| Formula | Symmetry | Functional | Result |
|---|---|---|---|
| BaCaGa2Al2 | P-3m1 | r2SCAN | quadrupole coupling size (Ca) 0.134 MHz; highest NQR line (Ca) 0.029 MHz; field gradient Vzz (Ga) 6.07 ×10²¹ V/m²; field gradient's asymmetry (Ga) 0.00; quadrupole coupling size (Ga) 25.1 MHz; highest NQR line (Ga) 12.6 MHz |
| ZrSnSe3S | Pmn21, #31 | r2SCAN+rVV10 | reflectance (450 nm) 28 %; reflectance (550 nm) 31 %; reflectance (633 nm) 32 %; reflectance (650 nm) 33 % |
| WTeSe | P-3m1, #164 | r2SCAN+rVV10 shifted to the HSE06 gap | theoretical onset above band gap 0.70 eV; onset of direct absorption at 10 per μm 1.76 eV; direct absorption at 589 nm 21 per μm; efficiency of an ideal solar cell 0.5 μm thick by direct absorption 14.6 % |
| Rb2CuTaS4 | Fddd, #70 | r2SCAN+rVV10 | quadrupole coupling size (Cu) 7.82 MHz; highest NQR line (Cu) 4.04 MHz; field gradient Vzz (Ta) -12.0 ×10²¹ V/m²; field gradient's asymmetry (Ta) 0.52; quadrupole coupling size (Ta) 916 MHz; highest NQR line (Ta) 191 MHz |
| Bi2CoRhO6 | P21/c, #14 | r2SCAN+U | states at Fermi level with spin-orbit coupling 0.28 per eV per atom |
| Rb3K(CO3)2 | P-3m1, #164 | r2SCAN shifted to the HSE06 gap | refractive index at 589 nm (across c) 1.58; refractive index at 589 nm (along c) 1.47 |
| HfFeC | P-62m, #189 | r2SCAN | net spin moment (with spin-orbit coupling) 0.34 μB per formula unit |
| CoNiPt | Imm2, #44 | r2SCAN | net moment 1.0 μB per atom |
| Sc4Mg3Ag2 | C2/m, #12 | r2SCAN | field gradient Vzz (Ag) 4.53 ×10²¹ V/m²; field gradient's asymmetry (Ag) 0.69 |
| YPt2ZnGa2 | P-3m1, #164 | r2SCAN | unscreened plasma energy of free electrons 6.05 eV; least unscreened plasma energy over polarisations 4.62 eV; lowest plasmon 14.50 eV; plasmonic quality −ε1/ε2 at 633 nm 0.81; sunlight absorbed by an opaque piece 34 %; daylight through a 10 nm film 42 % |
| Tm5Os4Ge10 | P4/mbm, #127 | r2SCAN | electrons per atom (filled shells, Tm 5d) 2.1; band centre from the Fermi level (filled shells, Tm 5d) -2.96 eV; electrons per atom (filled shells, Os 5d) 7.2; band centre from the Fermi level (filled shells, Os 5d) -2.65 eV; electrons per atom (filled shells, Ge 4s) 1.4; band centre from the Fermi level (filled shells, Ge 4s) -8.98 eV |
| Bi2CoSnO6 | P21/c | r2SCAN+U | electrons per atom (filled shells, Bi 6s) 1.8; band centre from the valence band top (filled shells, Bi 6s) -8.41 eV; electrons per atom (filled shells, Bi 6p) 1.3; band centre from the valence band top (filled shells, Bi 6p) -3.98 eV; electrons per atom (filled shells, Co 3d) 7.2; band centre from the valence band top (filled shells, Co 3d) -2.72 eV |